Simulation summary

Q: What does r²SCAN+rVV10 give for a bilayer of GaSe-type Ga2SSe (S-Ga-Ga-Se from the bottom) on ZrS2 with its upper layer shifted 5/6 of the cell's long diagonal from AbC CaaC stacking (letters read from the bottom, capitals for anions, all layers strained to one lattice, AbC AbbA stacking at 1/3) (remark: not checked against measurements)?
A: The energy relative to AbC AbbA stacking is 48.30 meV per unit cell, the spacing of the atomic planes bounding the van der Waals gap is 3.441 angstrom and the electrostatic potential offset between vacuum plateaus (top minus bottom) is 305.8 mV.

Q: What does r²SCAN+rVV10 with PBEsol's Born charges and ε∞ give for anatase TiO2 with 1 Sc for Ti and 1 Cl for O in 16 formula units (lowest arrangement found, stress-free, space group Pm, the ideal anatase cell's axes a ≤ b, single domain at 0 K and fixed strain) (remark: this method missed its lab check; the cell is polar, so this may be a frozen ferroelectric's response)?
A: The orientationally averaged static dielectric constant is 50.8, the static dielectric tensor component ε_aa is 55.9, the static permittivity ε_b is 70.5 and the static dielectric tensor component ε_cc is 26.0.

Task: estimate the DFT-r2SCAN result for V at a Σ = 11 (332)[1-10] symmetric tilt GB in body-centred cubic Mo (solute coverage of one atom per 0.93 nm²) (remark: this method missed its lab check).
Answer: solute binding energy at the most stable site relative to a substitutional site in bulk Mo, negative if bound 0.07 eV

Task: estimate the r²SCAN+rVV10 result for the band of the Ti-O stretch of OH bonded to Ti (the lower in wavenumber of 2 such; 3 modes per cell) on anatase TiO2(001) with a terminal OH density of 4.7 nm⁻² (lateral cell size 1.3 nm²) (remark: such values missed their lab check in r2SCAN+rVV10; the real surface's full reconstruction is left out).
Answer: ω_harm (intensity-weighted mean) 650 cm-1 and ν̃_harm with H replaced by ²H 632 cm-1